DFT results

Calculations on the (100) surface of La3Mg3Ru2 (space group C2/m) with r²SCAN (remark: on the Mg side of (100), with the saddle 0.57 eV below the gas) yield an activation barrier Ea for dissociative adsorption of H2O(g) calculated with the r2SCAN functional of 0.00 eV.

With r²SCAN, we obtain for a (112)-oriented surface of tetragonal Ir2VSn (space group I4/mmm) (remark: on (112), with the saddle 0.17 eV below the gas) an activation barrier Ea for dissociative adsorption of H2O(g) calculated with the r2SCAN functional of 0.00 eV.